{"compound": "TaC", "space_group": "Fm-3m", "system": "dissolved Ca, Δμ_i ≤ 0 and vacancy E_f ≥ 0 as the only bounds on the rich limits, no limits from other compounds", "method": "optB86b-vdW on r2SCAN geometries", "remark": "the same calculation in r2SCAN missed its lab check; this route is in doubt", "equilibrium activation energy of diffusion by Ta vacancies, from its most stable site (Ta-rich) [eV]": 8.73, "equilibrium activation energy of diffusion by Ta vacancies, from its most stable site (C-rich) [eV]": 8.13}